crystal; space group; system; method; remark; result
H at the Σ9 (114)[1-10] symmetric tilt grain boundary in bcc W; -; interstitial, 1.17 solute atoms per nm²; r²SCAN + Landauer transport; "this method missed its lab check on pure metals' clean boundaries; may not be converged"; "excess specific resistance relative to the clean boundary -0.020 fΩ m²; RA product 1.30 fΩ m²; average electron reflection coefficient 53.1 %; area-normalized Landauer conductance 0.4075 ×10¹⁵ S/m²"
Ru(tmm)(CO)3 adsorbed on Al-terminated RuAl(100) precovered with 22.3 Ru per nm²; -; 1.61 nm² cell, tmm: trimethylenemethane; r²SCAN+rVV10//rev-vdW-DF2; "the same calculation in rev-vdW-DF2 missed its lab check on clean surfaces; an adsorbed state may be short-lived; it may split as it lands; the search may have missed a lower arrangement of the layer; it binds differently on the clean surface"; shift in adsorption energy vs. the clean surface (positive if weaker) -4.04 eV
amorphous silicon oxycarbide with 9% C and no H (modelled as Si42C10O64); -; reaction Si-C + HCl → Si-Cl + H-C of one molecule with one Si-C bond, at one 1.89 Å bond picked as typical, with the attacked Si bonded to 2 O and 2 C, and the leaving C to 4 Si at angles of 82°, 112° and 120° to the bond; r²SCAN on r²SCAN+rVV10 geometries; "barely checked against measurements; the glass is a bond-switching model; probably about 0.2 eV too low, to judge by coupled cluster on molecules"; "transition state energy ETS (referenced to the free gas and pristine glass) 3.07 eV; activation energy Ea from the lowest-energy pre-reaction state at the bond 3.26 eV"
β-Si₃N₄; -; P–Mg defect pair (P_{Si}–Mg_{Si}), minimum-energy configuration at every charge state; hybrid DFT (HSE06); "the supercell may bias an open shell's anisotropy; not checked against measurements"; "hydrostatic strain-induced shift in formation energy for charge state q = 0 at ΔV/V = -1.5% 152 meV; hydrostatic strain-induced shift in formation energy for charge state q = 0 at ΔV/V = +1.5% -155 meV; strain-induced shift in formation energy under -2% in-plane biaxial strain on (001), charge state q = 0 263 meV; strain-induced shift in formation energy under +2% in-plane biaxial strain on (001), charge state q = 0 -357 meV; change in defect formation energy at -1% strain under uniaxial stress along [100] for charge state 0, most favorable orientation 8 meV; change in defect formation energy at +1% strain under uniaxial stress along [100] for charge state 0, most favorable orientation -79 meV"
Q³ α-cristobalite SiO₂(101) surface (4.9 SiOH nm⁻²); -; band of the bend of OH bonded to Ge (one mode per cell) at the reacting site before the step Ge-O-H* + HfCl4 → Ge-O-HfCl3* + HCl (earlier: GeCl4 binds at O-H and loses Cl as HCl, then H2O replaces the grafted group's Cl with OH, releasing HCl (three times)), 1.6 nm² surface cell; r²SCAN+rVV10; not checked against measurements; infrared band strength per cell for out-of-plane polarisation 4.6 km/mol
Ta₂N; No. 162; Rh atom occupying a Ta lattice site, chemical potentials bounded by the elemental phases or spontaneous vacancy formation, competing compounds not considered; optB86b-vdW on r²SCAN geometries; not checked against measurements; "heat of solution of bulk rhodium at the Ta-rich limit 2.12 eV; heat of solution of bulk rhodium at the N-rich limit 0.57 eV"
amorphous In-Zn oxide (In:Zn = 5:1); -; "In atom (bonded to 6 O; 2.73 Å from the defect) at interstitial H (charge +1; as a hydroxyl; nearest metals Zn at 2.4 Å, In at 2.6 Å, In at 2.7 Å, In at 2.8 Å and Zn at 2.8 Å)"; DFT (r2SCAN); "not checked against measurements; a learned potential made the glass; without the cell's charged background, about 0.2 eV higher per unit of positive charge; with the core hole its sign may differ"; "initial-state ΔBE(In 1s) vs. the In mean in the defect-free film -0.20 eV; change in the atom's initial-state In 1s binding energy on introducing the defect 0.26 eV"
gaseous Ru(acac)2(NH2)2(CO); -; acac: acetylacetonate; PW6B95-D3(BJ)//ωB97X-D3(BJ); a species has a lower, rearranged form; singlet–triplet energy difference (triplet minus singlet) 38.3 kJ/mol
In-Zn-O in the amorphous phase (In:Zn at. ratio 1:2); -; "O atom (bonded to 4 Zn; 3.62 Å from the defect) at interstitial H (charge -1; as H on metal; nearest metals Zn at 1.7 Å, Zn at 2.0 Å, In at 2.0 Å, In at 2.8 Å and Zn at 3.3 Å)"; DFT (r2SCAN); "such values missed their lab check; a learned potential made the glass; it may ionize in a larger cell; usually not the lowest form at this charge"; "¹⁷O C_Q 2.03 MHz; quadrupolar asymmetry 0.77"
a single Bi adatom at a close-packed step of Nb(110); -; -; transition-state theory on r²SCAN+rVV10 with PBEsol's prefactor; "this method missed its lab check on barriers; the program warned about an electronic state; the slab's magnetism may be an artefact"; "single-path rate of adatom descent at the step via the hopping mechanism at 25 °C 6.3e-05 s⁻¹; single-path rate of adatom descent at the step via the hopping mechanism at 100 °C 0.12 s⁻¹; single-path rate of adatom descent at the step via the hopping mechanism at 250 °C 680 s⁻¹; single-path rate of adatom descent at the step via the hopping mechanism at 400 °C 81000 s⁻¹"
surface-fluorinated monoclinic HfO₂(1̄11) (F coverage: 18.3 atoms/nm²); -; "reaction Hf(dmae)* + 3 F* → Hf vacancy + HfF3(dmae)(g) (dmae = 2-dimethylaminoethoxide) at a top Hf atom (originally bonded to 6 F; already out on the surface, 6.3 Å from its lattice site), 1.31 nm² supercell with the surface rebuilt"; rev-vdW-DF2//r²SCAN+rVV10; "not checked against measurements; the surface has many rebuilt forms, and lower ones may exist; the surface is metastable, as it has a lower form"; energy change on desorption of the etch product 2.24 eV
amorphous In-Ga-Zn oxide (In:Ga:Zn = 3:2:1); -; O atom (bonded to 2 In and 1 Ga at 1.83 to 2.28 Å), defect-free, quenched sample 7; HSE06 on r²SCAN geometries; "such values missed their lab check; a learned potential made the glass"; ¹⁷O C_Q -3.86 MHz
a single Co adatom at a close-packed step of Ag(100); -; -; transition-state theory on PBEsol with r²SCAN+rVV10's prefactor; "the same calculation in r2SCAN+rVV10 missed its lab check on barriers; the prefactor is assumed, and may be tenfold off"; "exchange-mediated step-descent rate per path, 25 °C 1.4e+07 s⁻¹; exchange-mediated step-descent rate per path, 100 °C 1.7e+08 s⁻¹; exchange-mediated step-descent rate per path, 250 °C 2.9e+09 s⁻¹; exchange-mediated step-descent rate per path, 400 °C 1.4e+10 s⁻¹"
surface-fluorinated (1̄11)-oriented monoclinic HfO₂ (fluorine areal density 18.3 nm⁻²); -; "C atom (bonded to O and Co; C-O 1.17 Å, C-Co 1.72 Å) of intact adsorbed dicobalt hexacarbonyl tert-butylacetylene, coverage 0.76 × 10¹⁴ cm⁻²"; r²SCAN on r²SCAN+rVV10 geometries; "the surface is metastable, as it has a lower form; a bond of the surface opens"; Bader charge on C in the ground state 0.94 e
dissociation of adsorbed CF₃C(O)CO into adsorbed CC(CF₃)O and O on Ir(100); -; -; optB88-vdW//rev-vdW-DF2; the same calculation in rev-vdW-DF2 missed its lab check; ETS − EIS, with the adsorbed reactant as initial state 0.95 eV
N₂H₄(ads) → NH₂NH(ads) + H(ads) on Mo(110) at a N(CH₃)₂ precoverage of 4.5 nm⁻²; -; supercell area of 1.12 nm²; harmonic transition-state theory on optB88-vdW//rev-vdW-DF2; "the same calculation in rev-vdW-DF2 missed its lab check on clean surfaces' barriers; the layer rearranges into a higher form than its reference, and a lower one may exist; any barrier to entering the layer is left out"; log10 of the unblocked reaction probability per gas-surface encounter at 300 °C (no blocking by the layer) -1.1